Computed values

Within DFT (r2SCAN), a Mg–Zr defect pair (Mg_{Hf}–Zr_{Hf}) in HfO2 (No. 29) (ground-state configuration in each charge state) (remark: not checked against measurements) is found to have a P_min (q = 0), lowest principal value of the elastic dipole tensor Pij (P > 0 for expansion) of -2.7 eV, a median of the three elastic dipole tensor eigenvalues for the defect with charge 0 (positive when the crystal tends to expand) of 6.0 eV and a largest eigenvalue of the defect force-dipole tensor at charge 0 (positive when the defect expands the lattice) of 10.6 eV.
Vanadium (V, which isn't a vacancy) on Ga's site in β-Ga2O3 (C2/m) (in its lowest form at each charge) was studied in DD-r2SCAN (remark: the supercell may bias an open shell's anisotropy; not checked against measurements), where its lowest principal value of the force dipole tensor at defect charge q = +1, Fermi level at the top of the valence band (positive when it dilates the crystal) equals -2.0 eV, its elastic dipole tensor, middle principal component, q = +1, EF at VBM, positive if the defect expands the lattice equals -0.5 eV and its elastic dipole tensor, max. principal value (q = +1, EF at VBM, > 0 for expansion) equals 0.8 eV.
An Al–N defect pair (Al_{Zr}–N_{O}) in monoclinic ZrO2 (No. 14) (ground-state configuration in each charge state) was studied in hybrid DFT (HSE06) (remark: the supercell may bias an open shell's anisotropy; not checked against measurements), where its lowest principal value of the force dipole tensor at defect charge q = +3, Fermi level at the top of the valence band (positive when it dilates the crystal) equals -1.9 eV, its elastic dipole tensor, middle principal component, q = +3, EF at VBM, positive if the defect expands the lattice equals 4.9 eV and its elastic dipole tensor, max. principal value (q = +3, EF at VBM, > 0 for expansion) equals 9.0 eV.
A Ge–Mg defect pair (Ge_{Al}–Mg_{Al}) in α-Al2O3 (ground-state configuration in each charge state) was studied in DD-r2SCAN (remark: not checked against measurements), where its P_min (q = 0), lowest principal value of the elastic dipole tensor Pij (P > 0 for expansion) equals 7.5 eV, its median of the three elastic dipole tensor eigenvalues for the defect with charge 0 (positive when the crystal tends to expand) equals 9.0 eV and its largest eigenvalue of the defect force-dipole tensor at charge 0 (positive when the defect expands the lattice) equals 9.0 eV.
Within hybrid DFT (HSE06), a F–Mn defect pair (F_{N}–Mn_{Ga}) in wurtzite GaN (No. 186) (ground-state configuration in each charge state) (remark: not checked against measurements) is found to have a lowest principal value of the force dipole tensor at defect charge q = -1, Fermi level at the top of the valence band (positive when it dilates the crystal) of 4.4 eV, an elastic dipole tensor, middle principal component, q = -1, EF at VBM, positive if the defect expands the lattice of 8.9 eV and an elastic dipole tensor, max. principal value (q = -1, EF at VBM, > 0 for expansion) of 18.6 eV.
A C–Ga defect pair (C_{O}–Ga_{In}) in bixbyite In2O3 (ground-state configuration in each charge state) was studied in DFT (r2SCAN) (remark: the supercell may bias an open shell's anisotropy; not checked against measurements), where its lowest principal value of the force dipole tensor at defect charge q = +3, Fermi level at the top of the valence band (positive when it dilates the crystal) equals 13.1 eV, its elastic dipole tensor, middle principal component, q = +3, EF at VBM, positive if the defect expands the lattice equals 16.7 eV and its elastic dipole tensor, max. principal value (q = +3, EF at VBM, > 0 for expansion) equals 26.4 eV.
Within hybrid DFT (HSE06), an O–vacancy defect pair (O_{F}–V_{F}) in CaF2 (No. 225) (ground-state configuration in each charge state) (remark: not checked against measurements) is found to have a P_min (q = 0), lowest principal value of the elastic dipole tensor Pij (P > 0 for expansion) of -0.1 eV, a median of the three elastic dipole tensor eigenvalues for the defect with charge 0 (positive when the crystal tends to expand) of 1.0 eV and a largest eigenvalue of the defect force-dipole tensor at charge 0 (positive when the defect expands the lattice) of 1.0 eV.
Within DFT (r2SCAN), Ga on Al's site next to S on N's site in wurtzite AlN (P63mc) (in its lowest form at each charge) (remark: not checked against measurements) is found to have a lowest principal value of the force dipole tensor at defect charge q = +1, Fermi level at the top of the valence band (positive when it dilates the crystal) of 14.6 eV, an elastic dipole tensor, middle principal component, q = +1, EF at VBM, positive if the defect expands the lattice of 15.3 eV and an elastic dipole tensor, max. principal value (q = +1, EF at VBM, > 0 for expansion) of 23.9 eV.
Within DFT (r2SCAN), a Be–H defect pair (Be_{B}–H_{i}) in cubic BN (ground-state configuration in each charge state) (remark: the pair may not be bound; not checked against measurements) is found to have a lowest principal value of the force dipole tensor at defect charge q = -2, Fermi level at the top of the valence band (positive when it dilates the crystal) of 15.2 eV, an elastic dipole tensor, middle principal component, q = -2, EF at VBM, positive if the defect expands the lattice of 18.5 eV and an elastic dipole tensor, max. principal value (q = -2, EF at VBM, > 0 for expansion) of 24.3 eV.
A Si–F defect pair (Si_{C}–F_{i}) in 4H-SiC (ground-state configuration in each charge state) was studied in DFT (r2SCAN) (remark: not checked against measurements), where its lowest principal value of the force dipole tensor at defect charge q = -1, Fermi level at the top of the valence band (positive when it dilates the crystal) equals 30.8 eV, its elastic dipole tensor, middle principal component, q = -1, EF at VBM, positive if the defect expands the lattice equals 32.9 eV and its elastic dipole tensor, max. principal value (q = -1, EF at VBM, > 0 for expansion) equals 39.0 eV.
Within hybrid DFT (HSE06), Zr on C's site in C (Fd-3m) (in its lowest form at each charge) is found to have a P_min (q = 0), lowest principal value of the elastic dipole tensor Pij (P > 0 for expansion) of 22.6 eV, a median of the three elastic dipole tensor eigenvalues for the defect with charge 0 (positive when the crystal tends to expand) of 58.0 eV and a largest eigenvalue of the defect force-dipole tensor at charge 0 (positive when the defect expands the lattice) of 58.0 eV.
Within DD-r2SCAN, a Sn–O defect pair (Sn_{Si}–O_{i}) in α-quartz SiO2 (No. 154) (ground-state configuration in each charge state) (remark: not checked against measurements) is found to have a P_min (q = 0), lowest principal value of the elastic dipole tensor Pij (P > 0 for expansion) of 1.4 eV, a median of the three elastic dipole tensor eigenvalues for the defect with charge 0 (positive when the crystal tends to expand) of 6.1 eV and a largest eigenvalue of the defect force-dipole tensor at charge 0 (positive when the defect expands the lattice) of 10.7 eV.